Computed values

bare Cu(111) slab, reaction HfCp(NMe2)3 → C11H22HfN3* + H* (by C-H scission; HfCp(NMe2)3 = (cyclopentadienyl)tris(dimethylamido)hafnium) at a full inhibitor layer of 2,2,6,6-tetramethyl-3,5-heptanedione (enol) (bound by Hthd → C11H19O2* + ½ H2; 1.3 per nm²), less one molecule per cell,, 1.48 nm² supercell by rev-vdW-DF2//r²SCAN+rVV10 (remark: not checked against measurements; a product has no bond to the surface, and might desorb; the inhibitors move aside, over an unknown barrier) → final-state energy with products adsorbed, relative to reactants at infinite separation -0.71 eV
Nb(110) with 0.8 Cl per nm² on its terrace, etch step *NbOCl + *Cl → NbOCl2(g) (the Nb is an adatom, and takes Cl from the terrace), 1.23 nm² cell by r²SCAN+rVV10 (remark: not checked against measurements) → energy of reaction to the adsorbed products, desorption energy not included 0.31 eV
a-Al2O3 (7.2 OH/nm²), reaction O-[C4H12NSi]* + MoOF4 → O-MoOF3* + [C4H12NSi]F at a full inhibitor layer of bis(dimethylamino)dimethylsilane (bound by SiMe2(NMe2)2 + H* → SiC4H12N* + C2H7N; 1.8 per nm²), 1.11 nm² supercell by optB88-vdW//r²SCAN+rVV10 (remark: not checked against measurements; one patch of a glass that a learned potential made; other bonds change too; the slab has a lower form) → final-state energy with products adsorbed, relative to reactants at infinite separation -1.06 eV, energy of the separated products relative to the separated reactants -0.26 eV
reaction Ru(Me-amd)(CO)* → Ru(CO)* + Me-amd* on Al-terminated RuAl(100), Me-amd: N,N'-dimethylacetamidinate by optB88-vdW//rev-vdW-DF2 (remark: this method puts whole depositions too far uphill) → ΔE_rxn (species adsorbed separately) 0.00 eV
detachment of the N,N'-dimethylacetamidinate ligand from Al(Me-amd)Cl* to form AlCl* + Me-amd* on RhAl(110) with a mixed Al–Rh top layer, Me-amd: N,N'-dimethylacetamidinate by optB88-vdW//rev-vdW-DF2 (remark: this method puts whole depositions too far uphill) → ΔE_rxn (species adsorbed separately) 0.35 eV
bare W(110), reaction HfCp(NMe2)3 → C11H22HfN3* + H* (by C-H scission; HfCp(NMe2)3 = (cyclopentadienyl)tris(dimethylamido)hafnium) at a full inhibitor layer of methanesulfonic acid (bound by MeSO3H → CH3SO3* + ½ H2; 6.1 per nm²), less one molecule per cell,, 1.48 nm² cell by rev-vdW-DF2//r²SCAN+rVV10 (remark: not checked against measurements; the inhibitors move aside, over an unknown barrier) → final-state energy with products adsorbed, relative to reactants at infinite separation 1.56 eV
fragmentation of the cyclic adsorbate C(CH2CH3)(SiCl3)CHCHCHCH into ethyl-Cp and SiCl3 adspecies on the nickel/silicon-terminated (111) facet of NiSi by RPBE//rev-vdW-DF2 (remark: not checked against measurements) → ΔE_rxn (species adsorbed separately) -1.25 eV
Mo(110) with 8.0 F/nm² on the terrace, etch step *MoF4 + *F → MoF5(g) (the Mo is an adatom, and takes F from the terrace), 1.12 nm² surface cell by RPBE//r²SCAN+rVV10 (remark: not checked against measurements) → ΔE_reaction (product adsorbed, most stable form found) -0.05 eV
conversion of adsorbed IrCl(CO)3 and adsorbed silicon into adsorbed Ir(CO)3 and adsorbed SiCl on Ir(111) by optB88-vdW//rev-vdW-DF2 (remark: this method puts whole depositions too far uphill) → ΔE_rxn (species adsorbed separately) -0.72 eV
amorphous SiO2 dried to 1.4 free OH per nm², with strained Si atoms exposed, reaction SiH3Me → SiH2Me* + H* (opening one of the surface's Si-O bonds; SiH3Me = methylsilane), 1.45 nm² supercell by HSE06-D3(BJ)//r²SCAN+rVV10 (remark: not checked against measurements; one patch of a glass that a learned potential made; the slab has a lower form) → final-state energy with products adsorbed, relative to reactants at infinite separation -1.90 eV
clean C54-TiSi2(001) surface, reaction [C2H6N]* + HfCl4 → Cl* + [C2H6N]HfCl3 at a full inhibitor layer of (dimethylamino)trimethylsilane (bound by SiMe3(NMe2) → SiC3H9* + C2H6N*; 1.3 per nm²), 1.57 nm² supercell by r²SCAN+rVV10 (remark: not checked against measurements; the slab has a lower form) → energy of the separated products relative to the separated reactants -0.50 eV
otherwise H-covered GaN(0001)-2×2 with N adatoms, reaction SiH3* + H* → SiH4(g) (recombinative desorption) at an adatom and the nearest rest atom (N-SiH3 and Ga-H), 1.05 nm² cell by r²SCAN+rVV10 (remark: not checked against measurements) → reaction energy including product desorption 3.55 eV, E_rxn, adsorbed final state, no desorption 3.01 eV, ΔE_des of the gaseous product 0.54 eV
SiBr2N(CH3)2* dissociation into N(CH3)2* + SiBr2* on the silicon-terminated (210) surface of TiSi (b < c < a setting) by RPBE//rev-vdW-DF2 (remark: not checked against measurements) → ΔE_rxn (species adsorbed separately) 0.42 eV
CH2NC* → CH2* + CN* on Si-terminated CoSi2(111) by r²SCAN+rVV10//rev-vdW-DF2 (remark: not checked against measurements) → ΔE_rxn (species adsorbed separately) -0.34 eV
non-crystalline SiBCN with 8 atom % H (represented by Si28B24N54C8H10), reaction B-C + H2 → B-H + H-C of one molecule with one B-C bond, single site chosen for low TS energy, bond length: 1.72 Å, attacked B coordination: 1 N + 2 C, leaving C coordination: 4 B, angles to the bond at that C: 87°, 109°, 119° by PBE0-D3(BJ) on r²SCAN+rVV10 geometries (remark: the same calculation in r2SCAN+rVV10 missed its lab check on reaction energies; the glass is a bond-switching model; this glass's gap and easiest reactions may be those of defects) → Δ_rE relative to the infinitely separated molecule and glass, negative if exoergic -1.09 eV
SiHN(CH3)2* → N(CH3)2* + SiH* on Ni-terminated δ-Ni2Si(100) (b < a < c) by RPBE//rev-vdW-DF2 (remark: not checked against measurements) → ΔE_rxn (species adsorbed separately) 0.52 eV
otherwise H-terminated Ge(110), reaction Br* + H* → HBr(g) (recombinative desorption) at two bonded surface atoms (Ge-Br and Ge-H), 1.36 nm² surface cell by HSE06-D3(BJ)//r²SCAN+rVV10 with a ωB97M-V cluster correction (remark: not checked against measurements) → reaction energy including product desorption 2.38 eV, E_rxn, adsorbed final state, no desorption 2.00 eV, ΔE_des of the gaseous product 0.39 eV
reaction Ti(NH2)CpCl2* → Ti(HCl)Cp(NH)Cl* on N/Ti-terminated TiN(100) by optB88-vdW//rev-vdW-DF2 (remark: this method puts whole depositions too far uphill) → ΔE_rxn (species adsorbed separately) 4.38 eV
reaction SiOH* → OH* + Si* on Si-terminated tetragonal MoSi2(112) by rev-vdW-DF2 (remark: not checked against measurements; the surface itself rearranges) → ΔE_rxn (species adsorbed separately) -0.56 eV
reaction Al(CH3CH(CH3)O)(C2H5)* → Al(CH3CH(CH3)O)* + C2H5* on Al-terminated γ-TiAl(110) by r²SCAN+rVV10//rev-vdW-DF2 (remark: this method puts whole depositions too far uphill; the slab's lower magnetic state isn't used) → ΔE_rxn (species adsorbed separately) 0.93 eV
otherwise H-covered InN(0001), reaction Al(CH3)3(g) + NH2* → NH(Al(CH3)2)* + CH4(g) (exchange with a surface group; the two bonds swap partners) at a surface In atom, H on three top atoms in four, a neighbouring In bears H, 1.30 nm² cell by HSE06-D3(BJ)//r²SCAN+rVV10 (remark: not checked against measurements; other bonds change too; the surface rearranged as it relaxed) → overall reaction energy, from separated reactants to separated products -1.38 eV, reaction energy excluding product desorption (separated reactants to adsorbed products) -1.51 eV, ΔE_des of the gaseous product 0.13 eV
step in which adsorbed AlH3Cl and adsorbed ScCl2 react to give adsorbed AlH2Cl and adsorbed ScHCl2 on Al/Sc-terminated Al3Sc(111) by r²SCAN+rVV10//rev-vdW-DF2 (remark: this method puts whole depositions too far uphill) → ΔE_rxn (species adsorbed separately) -0.43 eV
cleavage of hydrogen from surface-bound CH2NH, with CH2N and H both staying adsorbed, on Mo3Si(110) terminated by silicon by RPBE//rev-vdW-DF2 (remark: not checked against measurements) → ΔE_rxn (species adsorbed separately) 0.32 eV
the reaction Ru(EtCp)* + O* → Ru* + cyclo[C(CH2CH3)CHCH(O)CHCH]* on Ru(10-11) by optB88-vdW//rev-vdW-DF2 (remark: this method puts whole depositions too far uphill) → ΔE_rxn (species adsorbed separately) 1.17 eV
pristine AlN(10-10) surface, etch step *NH2 + *NH → *N + NH3(g) (NH3 forming from NH2 and a neighbouring NH; once the site has reacted with 3 HCl), 0.93 nm² surface cell by RPBE//r²SCAN+rVV10 (remark: not checked against measurements; the initial surface may have a lower form) → net reaction energy after product desorption 3.34 eV, energy of reaction to the adsorbed products, desorption energy not included 2.60 eV
the reaction Ta(NH3)Br4* → TaBr4* + NH3* on N-terminated ε-TaN(10-11) by rev-vdW-DF2 (remark: this method puts whole depositions too far uphill) → ΔE_rxn (species adsorbed separately) -0.99 eV
a-Ta2O5 (4.7 OH/nm²), reaction O-H* + Hf(OtBu)4 → O-Hf(OtBu)3* + tBuOH (Hf(OtBu)4 = tetrakis(tert-butoxo)hafnium), 1.27 nm² supercell by ωB97M-V//r²SCAN+rVV10 (remark: not checked against measurements; one patch of a glass that a learned potential made; the slab has a lower form) → final-state energy with products adsorbed, relative to reactants at infinite separation -2.44 eV, energy of the separated products relative to the separated reactants -1.35 eV, gaseous product desorption energy 1.09 eV
reaction CH3CH2CH2C* → CH3CH2CHC* + H* on Si-terminated ZrSi2(021) (axes c < a < b) by RPBE//rev-vdW-DF2 (remark: not checked against measurements) → ΔE_rxn (species adsorbed separately) 0.33 eV
a-HfO2 (6.7 OH/nm²), reaction Hf(NMe2)4 → HfC8H24N4(H)* (in which the surface's O-H bond parts, with what it took from the surface in brackets; Hf(NMe2)4 = tetrakis(dimethylamido)hafnium) at a full inhibitor layer of hexamethyldisilazane (bound by SiMe3(NHSiMe3) + H* → SiC3H9* + SiC3H11N; 2.5 per nm²), 1.19 nm² supercell by HSE06-D3(BJ)//r²SCAN+rVV10 (remark: not checked against measurements; a product has no bond to the surface, and might desorb; one patch of a glass that a learned potential made) → final-state energy with products adsorbed, relative to reactants at infinite separation -0.76 eV
hydrogenated amorphous silicon nitride (SiN:H) with 20% H (modelled as Si44N62H26), reaction Si-H + CH3OH → Si-OCH3 + H2 of one molecule with one Si-H bond, at one 1.48 Å bond picked as typical, with the attacked Si bonded to 1 H and 3 N, and the leaving H to 1 Si by PBE0-D3(BJ) on r²SCAN+rVV10 geometries (remark: the same calculation in r2SCAN+rVV10 missed its lab check on reaction energies; the glass is a bond-switching model) → reaction energy (relative to the gas-phase molecule and pristine glass, by-product in the gas phase, negative if exothermic) -0.56 eV
Ni(111): cyclo[CH2CH2CH2CHCH]* → cyclo[CH2CH2CHCHCH]* + H* by optB88-vdW//rev-vdW-DF2 (remark: not checked against measurements) → ΔE_rxn (species adsorbed separately) -0.13 eV
otherwise H-terminated Si(110), reaction CH3* + H* → CH4(g) (recombinative desorption) at two bonded surface atoms (Si-CH3 and Si-H), 1.25 nm² surface cell by rev-vdW-DF2//r²SCAN+rVV10 (remark: not checked against measurements) → reaction energy including product desorption 1.73 eV, E_rxn, adsorbed final state, no desorption 1.58 eV, ΔE_des of the gaseous product 0.16 eV